Calculated properties

Calculations on PbHg2ZnTe4 in P3m1, no. 156 with PET-OMat-S+D3(BJ) (machine-learned potential) yield an energy of formation of -0.14 eV/atom.
With LDA, we obtain for HfZr2S2Se4 in P3m1, no. 156 (remark: doubtful: it includes the strain energy of another functional's geometry) an energy of formation of -1.45 eV/atom.
With HSE06, we obtain for Sc6TaVO2 in Fm-3m, no. 225 an energy of formation of -1.18 eV/atom.
Calculations on TiAu4Zn3 in P4/mmm with optB86b-vdW yield an energy of formation of -0.27 eV/atom.